Computed values

compound	space group	case	functional	remark	surface energy γ [J/m2]
AgCuTl2Cl6	I4/mmm	(100) surface, 13.7 Å film	optPBE-vdW	doubtful: it includes the strain energy of another functional's geometry	0.33
monoclinic Ga4AlP3Sb2(010) surface	Cm	film 4.0 angstroms in thickness	r²SCAN+SOC	doubtful: it includes the strain energy of another functional's geometry	0.56